amorphous In-Ga-Zn-O (In:Ga:Zn = 3:1:1), In atom (with a share of the trapped electrons; neighbours O at 2.06, 2.24 and 2.25 Å; nearest metal In at 2.89 Å; 4.09 Å from the defect) at interstitial H (charge -1; as a hydroxyl; nearest metals Zn at 2.3 Å, Zn at 2.5 Å, In at 2.5 Å, In at 2.8 Å and Ga at 3.0 Å); LAK ΔSCF on r2SCAN geometries (remark: not checked against measurements; a learned potential made the glass; metals trap two of the electrons, and in HSE06 such forms are almost never as stable as charge +1; includes a lasting rearrangement of the glass; without the cell's charged background, about 0.2 eV higher per unit of positive charge); In 3d core-level binding energy shift relative to the In average in the defect-free film: -0.53 eV
amorphous InGaZnO4 (cooled at 270 K/ps), In atom (neighbours O at 2.17, 2.17, 2.17, 2.26, 2.28 and 2.32 Å; nearest metal Zn at 3.19 Å), defect-free, quenched sample 8; LAK ΔSCF on r2SCAN geometries (remark: not checked against measurements; a learned potential made the glass); In 3d core-level binding energy shift relative to the In average in the defect-free film: -0.02 eV
bixbyite In2O3 in Ia-3, #206, Va(In)-F(O) pair, charge -2, on the In site with 6 O at 2.18 Å, atom: In with 5 O at 2.10 to 2.24 Å and 1 F at 2.21 Å, 2.2 Å from the defect; HSE06 ΔSCF on r2SCAN geometries (remark: such values missed their lab check, which had only other elements); In 3d core-level shift relative to the same site in the perfect crystal: -0.52 eV; In 3d core-level binding energy shift relative to the average over In sites in the perfect crystal: -0.50 eV
amorphous In-Ga-Zn oxide (In:Ga:Zn = 2:1:1), In atom (with a share of the trapped electrons; neighbours O at 2.19, 2.20, 2.23 and 2.25 Å; nearest metal In at 2.89 Å; 4.91 Å from the defect) at interstitial H (charge -1; as a hydroxyl; nearest metals Ga at 2.4 Å, Ga at 2.7 Å, In at 2.7 Å, Ga at 2.8 Å and Ga at 3.1 Å); LAK ΔSCF on r2SCAN geometries (remark: not checked against measurements; a learned potential made the glass; the structure isn't a minimum in HSE06; it may ionize in a larger cell; metals trap two of the electrons, and in HSE06 such forms are almost never as stable as charge +1; without the cell's charged background, about 0.2 eV higher per unit of positive charge); In 3d core-level binding energy shift relative to the In average in the defect-free film: -0.51 eV
amorphous In-Ga-Zn-O (In:Ga:Zn = 1:3:6), In atom (with a share of the trapped electrons; neighbours O at 2.19, 2.19, 2.25, 2.25 and 2.28 Å; nearest metal Zn at 3.01 Å; 3.05 Å from the defect) at interstitial H (charge -1; as a hydroxyl; nearest metals Ga at 2.3 Å, Zn at 2.4 Å, Zn at 2.7 Å, Zn at 2.8 Å and In at 3.0 Å); HSE06 ΔSCF on r2SCAN geometries (remark: not checked against measurements; a learned potential made the glass; metals trap two of the electrons, and in HSE06 such forms are almost never as stable as charge +1; without the cell's charged background, about 0.2 eV higher per unit of positive charge); In 3d core-level binding energy shift relative to the In average in the defect-free film: -0.44 eV
non-crystalline In-Ga oxide of metal composition In:Ga = 3:1, In atom (neighbours O at 2.16, 2.19, 2.20, 2.21 and 2.25 Å; H at 1.81 Å; nearest metal In at 3.24 Å; 1.81 Å from the defect) at interstitial H (charge -1; as H on metal; nearest metals In at 1.8 Å, In at 2.1 Å, In at 3.1 Å, In at 3.5 Å and In at 3.7 Å); r2SCAN ΔSCF (remark: not checked against measurements; a learned potential made the glass; usually not the lowest form at this charge; without the cell's charged background, about 0.2 eV higher per unit of positive charge); In 3d core-level binding energy shift relative to the In average in the defect-free film: -0.56 eV
amorphous In-Ga-Zn oxide (In:Ga:Zn = 1:1:2), In atom (with a share of the trapped electrons; neighbours O at 2.11, 2.21, 2.31 and 2.52 Å; nearest metal Ga at 2.56 Å; 3.98 Å from the defect) at interstitial H (charge -1; as a hydroxyl; nearest metals Ga at 2.5 Å, In at 2.7 Å, Ga at 2.8 Å, In at 3.0 Å and Zn at 3.1 Å); r2SCAN ΔSCF (remark: not checked against measurements; a learned potential made the glass; the structure isn't a minimum in HSE06; metals trap two of the electrons, and in HSE06 such forms are almost never as stable as charge +1; includes a lasting rearrangement of the glass; without the cell's charged background, about 0.2 eV higher per unit of positive charge); In 3d core-level binding energy shift relative to the In average in the defect-free film: 0.01 eV
non-crystalline In-Ga oxide of metal composition In:Ga = 1:2, In atom (neighbours O at 2.11, 2.15, 2.20, 2.31 and 2.63 Å; H at 1.75 Å; nearest metal Ga at 3.10 Å; 1.75 Å from the defect) at interstitial H (charge -1; as H on metal; nearest metals In at 1.8 Å, In at 2.0 Å, Ga at 2.8 Å, In at 3.0 Å and In at 3.6 Å); LAK ΔSCF on r2SCAN geometries (remark: not checked against measurements; a learned potential made the glass; usually not the lowest form at this charge; includes a lasting rearrangement of the glass; without the cell's charged background, about 0.2 eV higher per unit of positive charge); In 3d core-level binding energy shift relative to the In average in the defect-free film: -0.01 eV